First-principles data

ZrGe2N4 (space group R3m), In substituting for Ge (3-fold site), 1 in 8 / LDA (remark: doubtful: it includes the strain energy of another functional's geometry) / energy of substitution 1.2 eV
orthorhombic iron disilicide, palladium replacing silicon (site 2 of 2), 1 in every 16 substituted / r2SCAN+rVV10 (remark: doubtful: it includes the strain energy of another functional's geometry) / energy of substitution 2.3 eV